Computed values

| formula | space group | system | functional | remark | near-Fermi-level density of states (DOS, window half-width ≈ 0.4 eV) [states/eV per atom] |
|---|---|---|---|---|---|
| Cu₂SeBr | R3m, no. 160 | chlorine substituting for bromine, 1 in 7 | PBE+D3(BJ) | - | 0.516 |
| fluorite-type lutetium dihydride | Fm-3m, no. 225 | neutral missing hydrogen atom, 24-atom cell | r2SCAN+rVV10 | - | 0.216 |
| TaNbC | P2/m | neutral C interstitial, 24-atom cell | r2SCAN+SOC | doubtful: the average over energy may be far from the value at the Fermi level itself, and can even change the other way | 0.327 |
| TiSeTe | P-6m2, no. 187 | niobium substituting for titanium (next to 6 Se), 25% Nb | rev-vdW-DF2 | - | 0.750 |